Simulation summary

- Na2O5Si2 (space group P4/mmm, no. 123), +1% (100) biaxial strain, out-of-plane dimension fixed: PBE average nearest-neighbour interatomic distance 1.896 Å, minimum first-shell distance around O 1.702 Å, longest O bond length in the first coordination shell 1.767 Å
- As2STe2, atomically thin sheet: PBEsol average nearest-neighbour interatomic distance 2.713 Å, thickness between the outermost atoms 6.650 Å, unit-cell parameter a 3.871 Å, first-shell ⟨d⟩ at the As site 2.751 Å
- CaFeLa2O6 (space group R-3, no. 148), uniaxial ε_[0001] = +1%, ε_⊥ = 0: PBEsol average nearest-neighbour interatomic distance 2.028 Å, minimum first-shell distance around Fe 1.895 Å, longest Fe bond length in the first coordination shell 1.895 Å
- Al4P3Sb (space group Cm, no. 8), [010]–[001] shear strain: +1.2%: r²SCAN average nearest-neighbour interatomic distance 2.399 Å, minimum first-shell distance around Sb 2.577 Å, longest Sb bond length in the first coordination shell 2.630 Å
- Cd4PbSn3 (space group I-42m, no. 121), constrained to the In4Sn3Pb lattice: PBEsol average nearest-neighbour interatomic distance 2.994 Å, ⟨d_NN⟩ (Cd site, 6-fold coordination) 3.106 Å
- C2TaTi (space group P4/mmm, no. 123), constrained to the VTaC2 lattice: PBEsol average nearest-neighbour interatomic distance 2.149 Å, ⟨d_NN⟩ (Ti site, 6-fold coordination) 2.154 Å
- NbO6Sr2V (space group P4/mmm, no. 123), -2.25% (001) biaxial strain, out-of-plane dimension fixed: PBE average nearest-neighbour interatomic distance 2.110 Å, minimum first-shell distance around V 1.931 Å, longest V bond length in the first coordination shell 1.992 Å
- AgCu2Sn (space group Fm-3m, no. 225), constrained to the Cu2NiSn lattice: PBEsol average nearest-neighbour interatomic distance 2.588 Å, ⟨d_NN⟩ (Ag site, 8-fold coordination) 2.588 Å
- O4TaY (space group P21, no. 4), [001]–[010] shear strain: +2.25%: PBEsol average nearest-neighbour interatomic distance 2.036 Å, minimum first-shell distance around Ta 1.968 Å, longest Ta bond length in the first coordination shell 2.176 Å
- HfZr3O8 (space group P-4m2), +1.5% biaxial strain in the (001) plane, other dimensions held: PBEsol average nearest-neighbour interatomic distance 2.084 Å, minimum first-shell distance around O 2.077 Å, longest O bond length in the first coordination shell 2.087 Å
- AsGa2P (space group P3m1, no. 156), [11-20]–[1-100] shear strain: +4.5%: PBEsol average nearest-neighbour interatomic distance 2.375 Å, minimum first-shell distance around Ga 2.365 Å, longest Ga bond length in the first coordination shell 2.454 Å
- Al6VZr (space group P4/mmm, no. 123), [110]–[001] shear strain: +2.25%: PBEsol average nearest-neighbour interatomic distance 2.735 Å, minimum first-shell distance around Zr 2.845 Å, longest Zr bond length in the first coordination shell 2.919 Å